Calculated properties

compound; space group; method; result
Ag4 F10 Pu1; I4/m; r²SCAN+U; local magnetic moment on Pu 3.56 μB
Cu3 O2; R-3m; r2SCAN; "local magnetic moment on Cu 0.25 μB; local magnetic moment on O 0.10 μB"
K2 Np1 Pu1 S4; P2/m; r²SCAN+rVV10; "local magnetic moment on Np 3.63 μB; local magnetic moment on Pu 4.77 μB"
Cr1 Mn1 P1; P-62m; r2SCAN; "local magnetic moment on Cr -2.02 μB; local magnetic moment on Mn 3.62 μB"
Ba3 Pu1 Se7; Imm2; r²SCAN+rVV10; local magnetic moment on Pu 4.24 μB
Al2 Eu1 Mg2 N4; Cm; r2SCAN; local magnetic moment on Eu 6.76 μB
Cr14 Fe1 V1; Cmmm; r2SCAN; "local magnetic moment on V 1.73 μB; local magnetic moment on Fe 3.03 μB"
Co4 Pt1 Zr1; F-43m; r2SCAN; "local magnetic moment on Zr -0.34 μB; local magnetic moment on Co 1.88 μB; local magnetic moment on Pt 0.23 μB"